Calculated properties

antipolar Pbca-ZrO2 with 6.25% of the host cations replaced by germanium, film constrained in plane to the (111) net of the polar phase, biaxially strained by +3%, own lowest-energy orientation, alloy modeled by one Zr30Ge2O64 SQS by LDA (remark: not checked against measurements) -> energy relative to the monoclinic film 79.1 meV per formula unit
bond scission of adsorbed Mo(C2H5)F2 that gives Mo(C2H5)F* and F* on molybdenum (110) by optB88-vdW//rev-vdW-DF2 (remark: this method puts whole depositions too far uphill) -> reaction energy (each species adsorbed separately) -0.43 eV
gaseous GeF4(OH2), name: aquatetrafluorogermanium by ωB97M-V//ωB97X-D3(BJ) (remark: not checked against measurements) -> vertical ionization energy 13.94 eV, vertical electron affinity 0.01 eV, adiabatic electron affinity (the anion is in loosely held pieces) 1.66 eV, anion vertical detachment energy (the anion is in loosely held pieces) 4.25 eV
HfOsGe (P-62m), r2SCAN structure by r²SCAN+SOC -> mean Fermi velocity 5.30 ×10⁵ m/s
aqueous oxidation of the Si-Si bond of Si(OH)-Si across the dimer of a nine-atom cage cut from Si(100) and capped with H (a cluster model of silicon) by H2O2, with 3 extra water molecules treated explicitly, 1 mol L⁻¹ etchant, oxidation via a multistep mechanism by r²SCAN-D4/SMD//B3LYP-D4 (remark: this method missed its lab check; in ωB97M-V/SMD it lies below a neighboring minimum, so is no barrier from that side) -> Gibbs energy of the first transition state relative to the separated reactants (Si-O forms and H transfer, 25 °C) 58.8 kJ/mol
adsorbate-free Rh (111) facet, C atom (in CO; bonded to O, and to 3 Rh of the surface) of reacted COS (split into CO (on Rh) and S (on Rh)), θ = 1.01 nm⁻² by RPBE ΔSCF on r²SCAN+rVV10 geometries (remark: not checked against measurements; other products may be lower) -> core-level C 1s binding-energy shift (relative to C bonded to O and S in gaseous COS, after adding the adsorbate-free surface's work function) -4.87 eV
the aqueous cleavage of the Si-N bond of Si(NH2)2(OH)-NHSiH3 (a cluster model of silicon nitride) by acid hydrolysis with H3O⁺, 3 further explicit waters, etchant at 1 mol/L, associative path by ωB97M-V/C-PCM//B3LYP-D4 (remark: this method missed its lab check; the change with temperature is unreliable; probably overstates the barrier, as another protonated group would leave first; ωB97M-V's Si-N barriers are far below those from measured etch rates) -> log10 of the Eyring rate per bond in s⁻¹ (80 °C, 1 mol/L of etchant) 4.3, log10 of the Eyring rate per bond in s⁻¹ (160 °C, 1 mol/L of etchant) 5.6
thermal AB-cycle ALD of Mo3Si (A = MoF6, B = SiH3Cl) on Si-terminated Mo3Si(110), doses: 10 Pa for 2 s then 100 Pa for 10 s, with 5 s purges by a mean-field microkinetic model on rev-vdW-DF2 (worse than guessing on published processes) (remark: this model missed its lab check; some by-products' volatility is assumed; saturation is unsure, as dense layers rebuild the surface; self-limited growth, off the film's composition) -> net Mo growth per cycle (100 °C) 0.33 atoms/nm², net Si growth per cycle (100 °C) 0.66 atoms/nm²